Calculated properties

Crystal, Theory, Remark, "Binding energy (neutral pair from neutral constituents, positive means attraction) [eV]"
vacancy of S beside a vacancy of S across the layer in free-standing monolayer 2H-MoS2, HSE06, not checked against measurements, 0.04